DFT results

compound & space group & system & method & remark & result \\
\hline
Al₂Fe₃ & No. 43 & - & HSE06 & - & density of states within about 0.2 eV of the Fermi level 0.264 states/eV per atom; spin polarisation near the Fermi level -61.44 %; largest spin moment on one atom 2.809 μB \\
GaBa(100) slab & No. 139 & 11.0 Å thick film & HSE06 & doubtful & density of states within about 0.2 eV of the Fermi level 0.750 states/eV per atom \\
CuTiZr₂ & - & (110) slab, t ≈ 11 Å, outermost Cu atoms replaced with Au & r²SCAN & - & density of states within about 0.2 eV of the Fermi level 1.053 states/eV per atom \\
In₅As₂Sb₃ & No. 166 & - & LDA & - & density of states within about 0.2 eV of the Fermi level 0.555 states/eV per atom \\